DFT results

Task: estimate the hybrid DFT (HSE06) result for Ni7V (#187) (remark: doubtful: a missing or small moment may come from starting with too little spin, or none).
Answer: lowest zone-centre optic mode frequency (negative when imaginary) -32.27 cm-1

Q: What does PET-OMAD-S (machine-learned potential) give for Mg3PbS6Zn2 (#1)?
A: The lowest zone-centre optic mode frequency (negative when imaginary) is 32.31 cm-1.

Q: What does PET-OMat-S (machine-learned potential) give for Ag2Ga2MgSr (#164)?
A: The lowest zone-centre optic mode frequency (negative when imaginary) is 58.27 cm-1.

Q: What does r2SCAN+D3(BJ) give for C20H10N4S2 (#2) (pressure: 3 GPa)?
A: The lowest zone-centre optic mode frequency (negative when imaginary) is 32.89 cm-1.